DFT results

DFT-r2SCAN gives Rb₂Ni₃S₄ [Fmmm] (absolute temperature 300 K) an a-axis lattice thermal conductivity of 4.5 W m-1 K-1, a κ_L,b of 4.1 W m-1 K-1 and a lattice thermal conductivity along [001] of 0.60 W m-1 K-1.
DFT-r2SCAN gives CuPtO2 [Pmna] (at 300 K) a lattice thermal conductivity of 50 W m-1 K-1, a k_L (no isotope scattering) of 52 W m-1 K-1, a κ_L at 100 nm grain size of 19 W m-1 K-1, a phonon thermal diffusivity D_ph of 19 mm²/s, a C_V of 2.71 MJ/(m³ K) and a heat-capacity-weighted phonon–phonon linewidth in per cent of frequency of 0.59.
DFT-r2SCAN predicts that Ba₆SrZr(BO₃)₆ [R-3] (absolute temperature 600 K) has a lattice thermal conductivity of 0.95 W m-1 K-1, a k_L (no isotope scattering) of 0.96 W m-1 K-1, a κ_L at 100 nm grain size of 0.88 W m-1 K-1, a phonon thermal diffusivity D_ph of 0.39 mm²/s, a C_V of 2.47 MJ/(m³ K) and a heat-capacity-weighted phonon–phonon linewidth in per cent of frequency of 6.6.
r2SCAN+rVV10 predicts that Mn₂HfSe₆ [C2/m] (absolute temperature 600 K) has an a-axis lattice thermal conductivity of 1.2 W m-1 K-1, a κ_L,b of 5.8 W m-1 K-1 and a lattice thermal conductivity along [001] of 2.0 W m-1 K-1.
DFT-r2SCAN gives AgCu₂PSe₄ [I-42m] (absolute temperature 300 K) a lattice thermal conductivity of 0.65 W m-1 K-1, a k_L (no isotope scattering) of 0.65 W m-1 K-1, a κ_L at 100 nm grain size of 0.59 W m-1 K-1, a phonon thermal diffusivity D_ph of 0.36 mm²/s, a C_V of 1.79 MJ/(m³ K) and a heat-capacity-weighted phonon–phonon linewidth in per cent of frequency of 6.9.
r2SCAN+rVV10 predicts that LaCuTe₂ [P2₁/c] (absolute temperature 300 K) has a lattice thermal conductivity of 1.5 W m-1 K-1, a k_L (no isotope scattering) of 1.5 W m-1 K-1, a κ_L at 100 nm grain size of 1.1 W m-1 K-1, a phonon thermal diffusivity D_ph of 1.0 mm²/s, a C_V of 1.46 MJ/(m³ K) and a heat-capacity-weighted phonon–phonon linewidth in per cent of frequency of 3.4.
DFT-r2SCAN gives Cr₄SnSe₈ [R-3m] (absolute temperature 300 K) (remark: metallic, and in good metals electrons carry most of the heat; the lattice part leaves out scattering by electrons, so may be too high) a lattice thermal conductivity of 2.2 W m-1 K-1, a k_L (no isotope scattering) of 2.2 W m-1 K-1, a κ_L at 100 nm grain size of 1.7 W m-1 K-1, a phonon thermal diffusivity D_ph of 1.3 mm²/s, a C_V of 1.70 MJ/(m³ K) and a heat-capacity-weighted phonon–phonon linewidth in per cent of frequency of 2.0.
DFT-r2SCAN predicts that MnAl₂SeS₃ [P1] (absolute temperature 600 K) has an a-axis lattice thermal conductivity of 3.7 W m-1 K-1, a κ_L,b of 3.8 W m-1 K-1 and a lattice thermal conductivity along [001] of 4.5 W m-1 K-1.